## tetragonal Ti-Zn-Ga compound Ti12ZnGa3 (P4/mmm, tetragonal), Ge-for-Ga substitution (site 2 of 2), 1 in 6
GGA-PBEsol results
N(E) within ~0.4 eV of EF: 1.114 states/eV per atom

## monoclinic sodium cadmium germanide Na6CdGe2 (C2/m, monoclinic)
r²SCAN results
N(E) within ~0.2 eV of EF: 0.068 states/eV per atom

## tetragonal LaRu2GeP (I4mm, tetragonal), neutral La self-interstitial, 25-atom cell, from the pure elements
rev-vdW-DF2 results
remark: doubtful: it includes the strain energy of another functional's geometry
E_f: 7.00 eV

## monoclinic hafnium vanadium oxide HfVO4 (P21/c, monoclinic), (010) surface, 7.7 Å film
CHGNet 0.3.0 (machine-learned potential) results
E_surf: 0.58 J/m²

## monoclinic indium gallium aluminum arsenide In2GaAl2As5 (C2/m, monoclinic)
r²SCAN results
calculated density: 5.956 g/cm3
⟨dNN⟩: 2.661 Å
lattice constant a: 12.81 Å
unit-cell edge length b: 3.861 Å
c: 9.497 Å
cell angle beta (conventional cell): 120.2 degrees

## tetragonal Hf-Nb-Sn compound HfNbSn (I4/mmm, tetragonal), (100) surface, 8.0 Å film
r2SCAN+SOC results
remark: doubtful: it includes the strain energy of another functional's geometry
E_surf: 2.06 J/m²

## monoclinic Cd4Hg2S3Te3 (Cm, monoclinic)
r²SCAN results
formation energy: -0.46 eV per atom

## MnCuO2 (I4122)
WC results
remark: doubtful: it includes the strain energy of another functional's geometry
formation energy: -1.10 eV per atom

## tetragonal Sc-Zr compound Sc3Zr (P4/mmm, tetragonal), (110) surface, 6.8 Å film
GGA-PBEsol results
N(E) within ~0.2 eV of EF: 2.204 states/eV per atom

## orthorhombic RuB2, Nb-for-Ru substitution, 1 in 8
LDA results
N(E) within ~0.4 eV of EF: 0.216 states/eV per atom

## tetragonal Mg-Pd-Ga compound MgPd5Ga (P4/mmm, tetragonal), neutral vacant Pd site (11-fold site), 28-atom cell, from the pure elements
GGA-PBEsol results
E_f: 1.18 eV

## cubic Zr-Nb-W compound ZrNbW4 (F-43m, cubic), neutral vacant W site, 24-atom cell, from the pure elements
MS-PBEl results
E_f: 3.53 eV

## tetragonal strontium yttrium copper oxide Sr2YCu3O6 (P4/mmm, tetragonal), (101) surface, 7.1 Å film
HSE06 results
N(E) within ~0.2 eV of EF: 0.243 states/eV per atom

## TaTi2C3 (P-3m1), N substituting for C (next to 3 Ta and 3 Ti), 1 in 12
r2SCAN+SOC results
N(E) within ~0.4 eV of EF: 0.254 states/eV per atom

## hexagonal Sr2Zn2Sb2O (P63/mmc, hexagonal), B-for-Zn substitution, 1 in 12
PET-OMat-S (machine-learned potential) results
ΔE_sub: 1.21 eV

## monoclinic Ti3Si5Ge (C2, monoclinic)
r²SCAN results
calculated density: 4.608 g/cm3
⟨dNN⟩: 2.566 Å
lattice constant a: 4.737 Å
unit-cell edge length b: 8.219 Å
c: 6.602 Å
cell angle beta (conventional cell): 90.01 degrees

## orthorhombic hafnium tungsten titanium oxide Hf2WTiO8 (Imm2, orthorhombic)
MS1 results
N(E) within ~0.4 eV of EF: 0.228 states/eV per atom
spin polarization around the Fermi energy: 92.82 %
largest local magnetic moment (spin contribution): 1.193 μ_B

## orthorhombic cesium thallium copper chloride CsTlCu2Cl4 (I222, orthorhombic), (100) surface, 18.4 Å film
SG4 results
EA: 2.58 eV

## hexagonal Zr-Co-Ni-Al compound Zr3CoNi2Al3 (P-62m, hexagonal)
r2SCAN+rVV10 results
cell volume per atom: 15.7 Å^3/atom

## tetragonal V-Cr-Pd compound VCr5Pd2 (P-4m2, tetragonal)
SevenNet-0 (machine-learned potential) results
highest Γ-point phonon frequency of the simulation cell: 248.6 cm⁻¹
ΔH_mix relative to V3Pd (Pm-3n) and Cr3Pd (Pm-3n): -34.36 meV atom⁻¹

## orthorhombic Rh-Ni-Pt compound Rh6Ni5Pt3 (Amm2, orthorhombic)
GGA-PBEsol results
cell volume per atom: 12.8 Å^3/atom

## tetragonal Mo-Ir-Co compound Mo2IrCo (P4/mmm, tetragonal)
r²SCAN results
lattice constant a: 2.699 Å
c: 7.552 Å

## orthorhombic CoRh2Se2S2 (Imma, orthorhombic)
BLYP results
remark: doubtful: it includes the strain energy of another functional's geometry
formation energy: -0.35 eV per atom

## monoclinic TaPt2SSe5 (Cm, monoclinic), neutral vacant Pt site (next to 1 S and 5 Se), 36-atom cell, from the pure elements
SevenNet-0 (machine-learned potential) results
remark: doubtful: it includes the strain energy of another functional's geometry
E_f: 1.88 eV

## rhombohedral ZnGaAsS (R3m, rhombohedral), (11-20) surface, 13.7 Å film
r2SCAN+D3(BJ) results
IP: 5.53 eV

## hexagonal close-packed Ni, (10-11) surface, 7.5 Å film
vdW-DF2 results
E_surf: 1.88 J/m²
lab value: Ni (Fm-3m): mean surface energy = 1.82 J/m²

## hexagonal Ti-Co-Au compound Ti3Co2Au3 (P-62m, hexagonal), (10-10) surface, 11.8 Å film
vdW-DF3-opt2 results
E_vac − EF: 4.33 eV

## rhombohedral Cu2Cr3SbSe8 (R-3m, rhombohedral), neutral vacant Cu site, 28-atom cell
HSEsol results
net spin magnetization integrated over the cell: 17.05 μ_B
largest local magnetic moment (spin contribution): 3.127 μ_B

## orthorhombic Pd-Au compound PdAu (Pmma, orthorhombic), (100) surface, 11.7 Å film
r²SCAN results
E_surf: 1.18 J/m²

## Zr2NiZn3 (P63/mmc), (10-10) surface, 8.8 Å film
r²SCAN results
net magnetic moment μ: 0.30 μB/atom

## rhombohedral HfZrTiS3Se3 (R3, rhombohedral)
LDA results
remark: doubtful: it includes the strain energy of another functional's geometry
ΔH_mix relative to Zr2TiS3Se3 (R3) and Hf2TiS3Se3 (R3): 0.151 meV atom⁻¹

## Al4CO4 (Cmc21), Pt substituting for Al (site 1 of 3), 1 in 24
SCAN+rVV10 results
net spin magnetization integrated over the cell: 1 μ_B
largest local magnetic moment (spin contribution): 0.370 μ_B